According to r2SCAN + Landauer transport, Ag substituting for Ru at the Σ3 (111)[1-10] symmetric tilt grain boundary in CsCl-type RuAl (solute coverage 1.62 atoms/nm²) (remark: this method missed its lab check on pure metals' clean boundaries; the solute hardly binds there; the solute's site lies off the boundary plane; may not be converged) has an added area-specific resistance vs. the undoped boundary of 0 fΩ m², a RA product of 1.50 fΩ m², a mean probability of electron backscattering at the interface of 67.6 % and an areal Landauer conductance of 0.4504 ×10¹⁵ S/m².
According to LAK + Landauer transport, Ru at the Σ3 (112)[1-10] symmetric tilt grain boundary (coherent twin) in bcc W (sitting substitutionally on W positions, solute excess counted as 1.36 solute atoms per nm²) (remark: the same calculation in r2SCAN missed its lab check on pure metals' clean boundaries; the functionals differ widely on the added resistance; may not be converged) has an added area-specific resistance vs. the undoped boundary of 0.040 fΩ m², a RA product of 1.15 fΩ m², a mean probability of electron backscattering at the interface of 45.7 % and an areal Landauer conductance of 0.3974 ×10¹⁵ S/m².
According to r2SCAN + Landauer transport, Sn at the Σ7 (0001) twist grain boundary in hcp Ru (substituting for Ru, 2.26 solute atoms per nm²) (remark: this method missed its lab check on pure metals' clean boundaries; the solute changed the boundary's structure; may not be converged) has an added area-specific resistance vs. the undoped boundary of 0.312 fΩ m², a RA product of 0.939 fΩ m², a mean probability of electron backscattering at the interface of 61.3 % and an areal Landauer conductance of 0.6527 ×10¹⁵ S/m².
According to PBEsol + Landauer transport, the F-doped Σ13 (431)[-111] symmetric tilt GB in fcc Cu (sitting substitutionally on Cu positions, solute excess counted as 1.02 solute atoms per nm²) (remark: the same calculation in r2SCAN missed its lab check on pure metals' clean boundaries; may not be converged) has an added area-specific resistance vs. the undoped boundary of 0.088 fΩ m², a RA product of 0.228 fΩ m², a mean probability of electron backscattering at the interface of 20.9 % and an areal Landauer conductance of 0.9158 ×10¹⁵ S/m².
At the PBEsol + Landauer transport level, W_Co substitutional defect at the Σ5 (310)/[001] symmetric tilt GB in fluorite CoSi2 (solute coverage 1.12 atoms/nm²) (remark: the same calculation in r2SCAN missed its lab check on pure metals' clean boundaries; a lower structure may exist; a lower, rearranged form isn't counted; may not be converged) shows an added area-specific resistance vs. the undoped boundary of 0.29 fΩ m², a RA product of 2.52 fΩ m², a mean probability of electron backscattering at the interface of 67.0 % and an areal Landauer conductance of 0.2665 ×10¹⁵ S/m².
According to PBEsol+SOC + Landauer transport, Ru solute at the fcc Ir Σ7 (321)[-111] STGB (sitting substitutionally on Ir positions, solute excess counted as 1.21 solute atoms per nm²) (remark: the same calculation in r2SCAN missed its lab check on pure metals' clean boundaries; the solute hardly binds there; the solute's site lies off the boundary plane; may not be converged) has an added area-specific resistance vs. the undoped boundary of 0.018 fΩ m², a RA product of 0.761 fΩ m², a mean probability of electron backscattering at the interface of 59.3 % and an areal Landauer conductance of 0.7787 ×10¹⁵ S/m².
According to LDA + Landauer transport, Co at the Σ3 (111)[1-10] symmetric tilt grain boundary (coherent twin) in fcc Rh (substituting for Rh, 1.33 solute atoms per nm²) (remark: the same calculation in r2SCAN missed its lab check on pure metals' clean boundaries; what a magnetic solute adds depends strongly on the functional; may not be converged) has an added area-specific resistance vs. the undoped boundary of 0.0284 fΩ m², a RA product of 0.106 fΩ m², a mean probability of electron backscattering at the interface of 18.9 % and an areal Landauer conductance of 1.787 ×10¹⁵ S/m².
At the LAK + Landauer transport level, substitutional Ru on the Sc sublattice at the Σ11 (113)[1-10] symmetric tilt boundary in L12 Al3Sc (solute coverage 1.81 atoms/nm²) (remark: the same calculation in r2SCAN missed its lab check on pure metals' clean boundaries; may not be converged) shows an added area-specific resistance vs. the undoped boundary of 0.26 fΩ m², a RA product of 2.03 fΩ m², a mean probability of electron backscattering at the interface of 53.7 % and an areal Landauer conductance of 0.2644 ×10¹⁵ S/m².
At the r2SCAN + Landauer transport level, copper occupying aluminum sites at a Σ7 (321)/[-111] symmetrical tilt boundary in NiAl with the CsCl structure (solute coverage 1.09 atoms/nm²) (remark: this method missed its lab check on pure metals' clean boundaries; may not be converged; the boundary changed form in its last relaxation) shows an added area-specific resistance vs. the undoped boundary of 0.022 fΩ m², a RA product of 0.761 fΩ m², a mean probability of electron backscattering at the interface of 44.3 % and an areal Landauer conductance of 0.5815 ×10¹⁵ S/m².
According to PBEsol + Landauer transport, Ti at the Σ5(001) twist GB in fcc Al (sitting substitutionally on Al positions, solute excess counted as 1.25 solute atoms per nm²) (remark: the same calculation in r2SCAN missed its lab check on pure metals' clean boundaries; the solute changed the boundary's structure; may not be converged) has an added area-specific resistance vs. the undoped boundary of 0.131 fΩ m², a RA product of 0.354 fΩ m², a mean probability of electron backscattering at the interface of 35.3 % and an areal Landauer conductance of 0.9972 ×10¹⁵ S/m².
According to PBEsol + Landauer transport, C occupying an interstitial site at the (101) twin boundary of C54-structured TiSi2 (2.49 solutes/nm², a < b < c setting) (remark: the same calculation in r2SCAN missed its lab check on pure metals' clean boundaries; may not be converged) has an added area-specific resistance vs. the undoped boundary of 0.468 fΩ m², a RA product of 1.44 fΩ m², a mean probability of electron backscattering at the interface of 48.0 % and an areal Landauer conductance of 0.3342 ×10¹⁵ S/m².
According to r2SCAN + Landauer transport, the bcc Mo Σ17(530)/[001] symmetric tilt GB with Al solute atoms (sitting substitutionally on Mo positions, solute excess counted as 1.15 solute atoms per nm²) (remark: this method missed its lab check on pure metals' clean boundaries; may not be converged) has an added area-specific resistance vs. the undoped boundary of 0.117 fΩ m², a RA product of 0.977 fΩ m², a mean probability of electron backscattering at the interface of 53.9 % and an areal Landauer conductance of 0.5518 ×10¹⁵ S/m².